Computed values

At the HSE06 hybrid DFT level, the Mn_Ga-P_N associate in gallium(III) nitride (GaN) (charge 0, spin 2, about C3v symmetry, nucleus: N with 3 Ga at 1.92 to 1.94 Å and 1 Mn at 1.99 Å, 1.99 Å from the atom with the most spin, mean of 3 alike) shows an isotropic ¹⁴N hyperfine coupling a of 0.42 MHz, an axial ¹⁴N hyperfine coupling b (A∥ = a + 2b) of -0.42 MHz, a quadrupole coupling eQVzz/h of ¹⁴N of -1.18 MHz, a field-gradient asymmetry η of 0.34, a net spin on the atom (in its Voronoi cell) of 0.043 electrons and a net p spin on the atom (in its PAW sphere) of 0.006 electrons.
At the DFT (PBEsol) level, Cu diffusion along the coincidence interface of Ru(0001) with bcc Ta(110) (coincidence lattice with 6:5 surface cells, θ = 19.5°, ε(Ta) = 0.2%, -1.8%) (remark: the same calculation in r2SCAN missed its lab check; an idealized interface; metastable, as the host can rebuild around the defect; may depend on the cell's width) shows a migration barrier of the Cu interstitial or interstitialcy (along [01-10]) of 1.22 eV.
At the HSE06 hybrid DFT level, S on O's site next to a vacancy of O in beta-Ga2O3 (C2/m) (in its lowest form at each charge) (remark: not checked against measurements) shows a lowest principal value of the elastic dipole (positive if it expands the crystal) (charge 0) of 1.3 eV, a middle principal value of the elastic dipole (positive if it expands the crystal) (charge 0) of 7.7 eV and a highest principal value of the elastic dipole (positive if it expands the crystal) (charge 0) of 14.7 eV.
According to PBEsol on r2SCAN geometries, an Y atom inserted into amorphous LaAlO3 (EF − E_VBM = Eg/2) (remark: not checked against measurements; a learned potential made the glass) has a most stable charge state of 3 e.